{"compound": "Ca2N(11-20) surface", "space_group": "R-3m, No. 166", "system": "8.9 Å thick layer", "method": "WC", "density of states within about 0.2 eV of the Fermi energy [states/eV per atom]": 0.261}
{"compound": "zinc-blende AlN", "system": "neutral N vacancy (V_N), supercell size: 32 atoms", "method": "DFT-PBE", "remark": "doubtful: the moment doesn't fit the electron count, so bands are partly filled on this k-mesh", "net spin magnetisation per cell [Bohr magnetons]": 0.718, "maximum site-projected spin moment [Bohr magnetons]": 0.016}
{"compound": "ordered NaZnAs0.25P0.25Sb0.5", "space_group": "I4mm, No. 107", "method": "SevenNet-l3i5 (machine-learned potential)", "bulk modulus [GPa]": 32}
{"compound": "HgGeNAs", "space_group": "P3m1", "system": "(11-20) surface, 5.8 Å film", "method": "PBEsol+D3(BJ)", "electron affinity [eV]": 4.79}
{"compound": "Hf3Ge2(100) surface", "space_group": "P4/mbm, No. 127", "system": "3.6 Å thick layer", "method": "DFT-PBE", "average nearest-neighbour interatomic distance [Å]": 2.773, "geometric slab thickness excluding atomic radii [Å]": 2.097, "minimum atomic pair distance r_min [Å]": 2.664}
{"compound": "Ti2FeS2Se2(110) surface", "space_group": "C2/m, No. 12", "system": "9.7 Å thick layer", "method": "DFT-PBE", "remark": "doubtful: it includes the strain energy of another functional's geometry", "surface energy [J/m²]": 0.72}
{"compound": "Hf3Ti3Cr2N8", "space_group": "Immm", "method": "DFT-r2SCAN", "mean nearest-neighbour (NN) distance of hafnium for a coordination number of 6 [Å]": 2.189}
{"compound": "Cu2InAl3", "space_group": "Fmm2", "system": "(110) surface, 8.6 Å film", "method": "PBE+rVV10L", "E_vac − EF [eV]": 4.22}
{"compound": "TiGePTe2", "space_group": "R3m, No. 160", "method": "r²SCAN+D3(BJ)-ATM", "density of states within about 0.2 eV of the Fermi energy [states/eV per atom]": 0.382}
{"compound": "ordered InSe0.5S0.5", "space_group": "R3m, No. 160", "system": "nanosheet, 4 ML", "method": "HSE06@PBE", "remark": "doubtful", "electron affinity [eV]": 4.99}
{"compound": "Cu2O", "space_group": "Pn-3m", "system": "Mg substituting for Cu, 1 in 16", "method": "DFT-r2SCAN", "ΔE_sub [eV]": -1.28}
{"compound": "IrTaSi", "space_group": "Pnma, No. 62", "system": "Ir-site Ni (Ni_Ir), 1 of 8 replaced", "method": "DFT-PBEsol", "density of states within about 0.4 eV of the Fermi energy [states/eV per atom]": 0.348}
{"compound": "CoNiSi4", "space_group": "P4/mmm", "system": "Mn substituting for Ni, 1 in 4", "method": "DFT-PBE", "ΔE_sub [eV]": 0.94}
{"compound": "Ti2CN", "space_group": "P4/mmm, No. 123", "system": "neutral N vacancy (V_N), supercell size: 32 atoms", "method": "DFT-PBE", "mean outward displacement of first-shell atoms from the defect site [Å]": 0.104, "largest host-atom relaxation distance [Å]": 0.112}
{"compound": "TiSn3S8", "space_group": "R-3m", "system": "neutral Sn vacancy, 24-atom cell", "method": "r²SCAN0", "calculated widest band gap in the vicinity of the Fermi level [eV]": 2.540, "calculated energy separation between the highest filled and lowest empty states [eV]": 2.540}
{"compound": "TaWMo2Se8", "space_group": "Pmm2", "system": "neutral Mo vacancy (site 1 of 2), 24-atom cell, from the pure elements", "method": "PBE+D3(BJ)", "E_f [eV]": 4.04}
{"compound": "TiSiC2(11-20) surface", "space_group": "P3m1, No. 156", "system": "6.5 Å thick layer", "method": "PW91", "remark": "doubtful: it includes the strain energy of another functional's geometry", "surface energy [J/m²]": 1.88}
{"compound": "Ge3C", "space_group": "P3m1, No. 156", "system": "neutral Ge vacancy (V_Ge) (next to 1 C), supercell size: 36 atoms", "method": "DFT (LDA)", "density of states within about 0.4 eV of the Fermi energy [states/eV per atom]": 0.167}
{"compound": "As2S3", "space_group": "P-1, No. 2", "system": "nanosheet, 2 ML", "method": "DFT (LDA)", "electron affinity [eV]": 3.60}
{"compound": "ordered Hf0.5Zr0.5O2", "space_group": "Pc, No. 7", "system": "neutral O vacancy (V_O) (site 1 of 4), supercell size: 24 atoms", "method": "HSE06@PBE", "calculated widest band gap in the vicinity of the Fermi level [eV]": 3.068, "calculated energy separation between the highest filled and lowest empty states [eV]": 2.151}
{"compound": "MoTiSSe3", "space_group": "P3m1, No. 156", "method": "PBE+D3(BJ)", "density of states within about 0.4 eV of the Fermi energy [states/eV per atom]": 0.263}
{"compound": "ordered In0.5Al0.5N(11-20) surface", "space_group": "P3m1, No. 156", "system": "10.0 Å thick layer", "method": "DFT-PBE", "electron affinity [eV]": 4.31}
{"compound": "PtCoGeSi(100) surface", "space_group": "Pmn21, No. 31", "system": "7.0 Å thick layer", "method": "DFT-r2SCAN", "surface energy [J/m²]": 1.86}
{"compound": "argutite (GeO2)", "system": "(001) surface, 7.3 Å thick layer", "method": "DFT-PBE", "surface energy [J/m²]": 2.02}
{"compound": "α-PbF2(001) surface", "space_group": "Pnma, No. 62", "system": "11.5 Å thick layer", "method": "DFT-PBEsol", "electron affinity [eV]": 2.09}
{"compound": "GaLiS2(11-20) surface", "space_group": "P3m1, No. 156", "system": "11.4 Å thick layer", "method": "DFT (LDA)", "ionization potential (IP) [eV]": 5.93}
{"compound": "HfPbSi3O9", "space_group": "P-6c2, No. 188", "method": "DFT-r2SCAN", "unit-cell parameter a [Å]": 6.632, "c lattice constant [Å]": 10.04, "crystallographic density Dx [g/cm^3]": 5.335, "average nearest-neighbour interatomic distance [Å]": 1.726, "mean nearest-neighbour (NN) distance of lead for a coordination number of 6 [Å]": 2.659}
{"compound": "Al3InSc2N6", "space_group": "P31m, No. 157", "method": "DFT-PBEsol", "average volume per atom [Å^3/atom]": 12.5}
{"compound": "ordered In0.4Ga0.4Al0.2As(11-20) surface", "space_group": "R3m, No. 160", "system": "8.4 Å thick layer", "method": "DFT-r2SCAN", "ionization potential (IP) [eV]": 5.29}
{"compound": "In2AlP2As", "space_group": "Cm, No. 8", "method": "DFT-PBE", "electron effective mass m* [mₑ]": 0.07}
{"compound": "GeSi9", "space_group": "R3m", "system": "Ga substituting for Si (site 5 of 9), 1 in 36", "method": "MACE-MPA-0 (machine-learned potential)", "ΔE_sub [eV]": 0.33}
{"compound": "ordered Mg0.25Cd0.25Zn0.5O", "space_group": "Pmm2, No. 25", "system": "Cd-site In (In_Cd), -3% (100) epitaxial strain ({100} in tetragonal indexing), dopant fraction 1/4", "method": "DFT-PBE", "calculated widest band gap in the vicinity of the Fermi level [eV]": 0.782, "calculated energy separation between the highest filled and lowest empty states [eV]": 0.000}